Simulation summary

compound	symmetry	system	functional	remark	result
LiAlSn$_2$F$_{12}$	R-3, #148	-	r2SCAN meta-GGA	-	mass per unit volume 4.24 g/cm3; energy relative to the most stable decomposition products 7 meV/atom; atomization energy per atom 4.43 eV atom⁻¹
Ni$_9$Al$_6$Si$_{10}$	Imm2, #44	-	r2SCAN meta-GGA	-	mass per unit volume 4.93 g/cm3; energy relative to the most stable decomposition products 20 meV/atom; atomization energy per atom 4.90 eV atom⁻¹; D(E$_F$) 0.20 per eV per atom
AlMo3Si2ON8H3	Cm	(001) surface	r²SCAN+D4	may be polar	specific surface energy 0.65 J/m2
(111)-oriented Y$_7$CdGa$_{16}$ surface	Amm2, #38	another cut	r2SCAN meta-GGA	-	specific surface energy 1.02 J/m2
Ca2GaTaO6	P21/c	-	HSE06 hybrid DFT	-	optical permittivity ε$_{opt}$ 3.96; wavenumber of the lowest optical phonon at the Γ point 98 cm⁻¹; highest zone-centre phonon wavenumber with the longitudinal-optical (LO) correction 838 cm⁻¹
Ca$_3$Mg$_5$F$_{16}$	P2/c, #13	-	r²SCAN+U, scaled to measurement	-	r²SCAN+U emission energy E$_{em}$ of Mn²⁺ 2.24 eV
LaMnTi$_2$O$_6$	Pmn2$_1$, #31	-	r2SCAN meta-GGA	-	max. atomic moment 4.23 μB; magnetisation μ$_{0M}$ 0.10 T; magnitude of the spin polarization at the Fermi level 98 %; FM stabilisation energy against the most favourable competing order -8 meV per magnetic atom
BeHfN$_2$	P3m1, #156	-	r2SCAN meta-GGA	-	V/N 10.4 Å³/atom
(101)-oriented LaNb$_3$O$_9$ surface	Pna2$_1$, #33	-	DFT (PBEsol)	-	specific surface energy 0.79 J/m2
(203)-oriented NaSr$_4$GaAs$_2$Te$_3$ surface	P2$_1$/c, #14	-	r²SCAN+rVV10	-	specific surface energy 0.42 J/m2
RbTa9C9	P4/mmm	-	r2SCAN meta-GGA	-	magnetic moment 0.00 μB/atom
NaCa$_2$Ta$_3$O$_{10}$	P2$_1$, #4	-	HSE06 hybrid DFT	-	theoretical band gap E$_g$ 4.31 eV
(10-17)-oriented Ti$_3$Os$_5$Ge$_2$ surface	R-3m, #166	-	r²SCAN+rVV10	-	specific surface energy 3.13 J/m2
LaWO4	Cmc21	-	r2SCAN meta-GGA	-	V/N 13.6 Å³/atom
Ni$_2$Pt$_7$	I4/mmm, #139	-	r2SCAN meta-GGA	-	B$_0$ 254 GPa
InSnS$_2$Cl	Pnma, #62	-	r²SCAN+rVV10	-	V/N 24.2 Å³/atom